Calculated properties

Within HSE06 on r2SCAN+rVV10 geometries, Gd-doped m-ZrO2 (P21/c), 6.25 cat% Gd, with 1.56% compensating O vacancies (lattice-matched to the polar phase's (001) plane under 0% biaxial strain, own minimum-energy orientation, cation disorder from a single Zr30Gd2O63 SQS) (remark: not checked against measurements) is found to have an energy relative to the polar Pca21 film of -40.5 meV per formula unit.